| compound | space group | theory | calculated E_g (direct) [eV] |
|---|---|---|---|
| Sr₃YCoO₆ | R3̄c | r2SCAN | 2.30 |
| RbBe₂F₅ | P321 | HSE06 | 9.40 |
| Tl₄SiO₄ (thallium(I) orthosilicate) | I4̄ | HSE06 | 3.04 |
| Ag₂ZnI₄ (silver zinc iodide) | I4̄ | HSE06 | 3.16 |